Simulation summary

Calculations on one Ca adatom on free-standing monolayer h-BN with a Stone-Wales defect (adsorbed from below) with r2SCAN+rVV10 (remark: the atom heals the defect) yield a Bader charge on the Ca atom of 0.69 e, a Hirshfeld atomic spin moment, Ca of 0.39 μ_B, a M_tot of 0.0 μ_B, a closest Ca–N distance of 2.46 angstrom and a closest Ca–B distance of 2.69 angstrom.
With hybrid DFT (HSE06), we obtain for interstitial silver (Ag_i) in Pb2ZrTiO6 [#160] (remark: a lower state may be missing; this method missed its lab check on levels) a FWHM at 300 K of the luminescence from electron capture by a centre of charge +2 of 0.66 eV.
Calculations on the gas-phase reaction Ta(CH3O)3F2 + CH3OH → Ta(CH3O)4F + HF with r2SCAN-D4//ωB97X-D3(BJ) (remark: the same calculation in ωB97M-V missed its lab check on transition metals' reaction enthalpies) yield a H(products) − H(reactants) at 298 K of 33.1 kJ mol⁻¹.
Calculations on near-interfacial oxygen vacancy in the HfO2/GaN(0001) system (depth 2.1 Å in a-HfO2 from interface 2 with the N face (000-1) of GaN, site with 3 Hf neighbours, E_F = E_V(GaN), referenced to isolated O2 molecules) with HISS (remark: one site in one model; a lower structure may be missing; not checked against measurements) yield an E_f (q = +2) of 0.78 eV.
With harmonic transition-state theory on rev-vdW-DF2, we obtain for the reaction SiI2OCH(CH3)2* → CH3CH(CH3)O* + SiI2* on Si/Ti-terminated C54-TiSi2(131) (axes a < b < c) (remark: this method missed its lab check on barriers; further bonds break past the saddle) a log10 k_f(200 °C) in s⁻¹ of 7.9, a log10 k_f(300 °C) in s⁻¹ of 8.8, a log10 k_f(400 °C) in s⁻¹ of 9.4 and a 300 °C reverse rate constant per site at unit coverages, log10(k/s⁻¹) of 7.0.
With PBEsol on HSE06 geometries, we obtain for substitutional strontium on the zirconium site (SrZr) in monoclinic ZrO2 (charge -1, spin 1/2, about C1 symmetry, nucleus: Zr with 7 O at 2.03 to 2.32 Å, 3.92 Å from the atom with the most spin) (remark: this charge is never the stable one) a Voronoi spin population of the atom of 0.008 electrons.
With rev-vdW-DF2, we obtain for the band of the Si-H stretch of SiH bonded to three Si (one mode per cell) beside the reacting site before the step SiH2Cl2(g) → SiHCl2* + H* (at two bonded surface atoms (bare Ge and bare Ge)) on Si(110) with adsorbed H covering the rest of the surface (1.3 nm² per periodic cell) (remark: not checked against measurements) an infrared intensity I_⊥ (per cell, field perpendicular to the surface plane) of 11 km/mol.
Calculations on O on P's site next to interstitial H in zinc-blende GaP [F-43m] (charge +1, spin 1/2, about Cs symmetry, nucleus: Ga with 4 P at 2.36 Å, 3.74 Å from the atom with the most spin) with r2SCAN on HSE06 geometries (remark: this charge is never the stable one) yield a Voronoi spin population of the atom of 0.019 electrons.